{"compound": "LuScSe2BrCl", "space_group": "Pmm2", "method": "r²SCAN", "remark": "doubtful: it includes the strain energy of another functional's geometry", "E_form [eV per atom]": -2.15}
{"compound": "Ag2HgSiSTe3", "space_group": "Cm", "method": "MACE-MPA-0 (machine-learned potential)", "E_form [eV per atom]": -0.18}